Calculated properties

According to a search for hops corrected in HSE06 (with a learned potential, which alone relaxed some or all structures), trigonal Sr2MgCl6 (space group P-3) (ion: Mg, by: vacancy, directions: 1) has a migration barrier for Mg by vacancies along the easiest path, by HSE06 of 0.62 eV.

At the a search for hops corrected in HSE06 (with a learned potential, which alone relaxed some or all structures) level, hexagonal MgSc2Se4 (space group P6122) (ion: Mg, by: vacancy, directions: 1) shows a migration barrier for Mg by vacancies along the easiest path, by HSE06 of 0.38 eV.